First-principles data

We ran DFT-r2SCAN on a (021) slab of orthorhombic AgMg4Sr (Cmcm, No. 63) and found that its vacuum work function is 2.89 eV.
When cubic NbSe4Tl3 (I-43m, No. 217) is calculated with DFT-HSE06, the calculated direct band gap is 2.61 eV.
We ran an optimally tuned hybrid (PBE-based, with a spin-orbit correction) on LaBN2 (P-1) and found that its calculated direct–fundamental bandgap difference (optimally tuned hybrid functional) is 0.16 eV.
We ran DFT-r2SCAN on Dy2CoSi2 (C2/m) and found that its mass per unit volume is 7.80 g/cc, its energy above the lowest-energy combination of other phases is 24 meV atom⁻¹ and its density of states at the Fermi level is 0.53 per eV per atom.
When rhombohedral S16TiW7 (R3m, No. 160) is calculated with HSE06+D3, the enthalpy of formation is -0.93 eV per atom.
We ran r2SCAN+rVV10 on cubic As4GeSe8 (F-43m, No. 216) and found that its enthalpy of formation is -0.13 eV per atom.
When monoclinic Ca3Cu12FeO48Sn16 (Cm, No. 8) is calculated with DFT-HSE06, the mean atomic volume is 11.2 Å3/atom.
We ran the study of a defect (r2SCAN+rVV10, against HSE06's band edges) on the Fe(Sb) defect in orthorhombic S3Sb4Se3 (Pmc21, No. 26) and found that its defect formation energy (DFE) with EF at the center of the band gap, under defect-favoring growth conditions is 1.02 eV.